Computed values

At the revPBE level, the (001) surface of TiGe2O6 (space group C2) (11.6 Å film) (remark: doubtful: it includes the strain energy of another functional's geometry) shows a γ_surf of 0.77 J/m².